Computed values

1. Pd20Te7 [R-3]: r2SCAN, from the optical spectrum Drude plasma energy ħω_p 2.44 eV
2. NaSrTa2O6F [Imma]: r2SCAN density ρ 6.71 g/cm³, energy relative to competing phases -20 meV/atom, cohesive energy 6.60 eV/atom